hexagonal K3Au2Tl3 in P-62m by r2SCAN+rVV10 -> volume 31.9 A^3/atom
hexagonal CaPtP in P-6m2 by r2SCAN+rVV10 -> volume 19.7 A^3/atom
rhombohedral potassium calcium trifluoride in R3c by GGA-PBEsol -> volume 16.6 A^3/atom
rhombohedral Ba3Si2O4Te3 in R3m by r2SCAN meta-GGA -> volume 25.6 A^3/atom
tetragonal LaNiBH in P4/nmm by r2SCAN+rVV10 -> volume 13.6 A^3/atom
trigonal LaCd3InSe5 in P3m1 by r2SCAN meta-GGA -> volume 30.2 A^3/atom
cubic Cs2Ge2Se5 in P-43m by r2SCAN+rVV10 -> volume 40.2 A^3/atom
FrPb2Ta3O10 in Amm2 by r2SCAN meta-GGA -> volume 15.3 A^3/atom